Crystal  System  Theory  Remark  Work function with the adsorbate [eV]
clean Ru(0001)  adsorbed product of the step ZnEt* → Zn* + Et* (earlier: ZnEt2 dissociates at its bond to Et), coverage 0.99 per nm²  r²SCAN on r²SCAN+rVV10 geometries  the product may have lower forms  3.90
clean Mo(110)  reacted Si(nPr)Cl3 (split into C3H7Si (on Mo) and 3 × Cl (on Mo)), coverage 0.89 per nm²  r²SCAN on r²SCAN+rVV10 geometries  other products may be lower  4.29